Simulation summary

Rb2P3 (Fmmm) by r2SCAN + SOC (remark: The undoped crystal's own electrons and holes change the coefficient by 10 μV/K or more up to 10¹⁸ per cm³ at 900 K, and the second set's often at heavier doping and lower temperature too. Those values hang on the gap, and on giving electrons and holes the same relaxation time. r2SCAN usually makes a gap too narrow. HSE06 gives these bands a gap of 1.35 eV) -> undoped conductivity over relaxation time (600 K) 0.00033 ×10¹⁸ per Ω m s, undoped conductivity over relaxation time (900 K) 0.013 ×10¹⁸ per Ω m s